DFT results

| compound | case | functional | remark | result |
|---|---|---|---|---|
| c-silicon | substitutional Zr dopant (Zr(Si)), charge q = 0, with off-site relaxation of Zr | HSE06 (partly with r2SCAN force constants) + T-matrix | not checked against measurements; from a small supercell, whose images affect the defect strongly | phonon frequency at the scattering resonance 2.4 THz |
| gas-phase ion-pair formation e⁻ + Ga(EtCp)Me → Ga(EtCp)⁺ + CH3⁻ + e⁻ | - | PBE0-D3(BJ)//ωB97X-D3(BJ) | not checked against measurements | thermochemical threshold at 0 K 8.15 eV |
| gaseous C6H5Cl | name: chlorobenzene | ωB97M-V//ωB97X-D3(BJ) | - | IP_vert 9.12 eV; adiabatic IP 8.90 eV |
| α-cristobalite SiO2(101) surface with 4.9 single silanol groups per nm² | surface O atom (bonded to Si, and to Hf of the adsorbate; 0.3 Å below the adsorbate-free surface's top heavy atom) beside the adsorbed product of the step O-HfCl3* + N2H4 → O-HfCl2(NHNH2)* + HCl (earlier: HfCl4 binds at O-H and loses Cl as HCl), adsorbed at a surface density of 0.61 × 10¹⁴ per cm² | PBEsol ΔSCF on r2SCAN+rVV10 geometries | its lab check passed, but had no case like this; the product may have lower forms | O 1s XPS binding energy referred to the vacuum level of the surface before adsorption and calibrated to a single measured peak 536.98 eV; O 1s CLS relative to the substrate component -0.96 eV |